| compound | symmetry | case | theory | substitution energy [eV] |
|---|---|---|---|---|
| A15 V3Ge | Pm-3n | Mn substituting for Ge, 1 in 8 | MACE-MPA-0 (machine-learned potential) | 0.6 |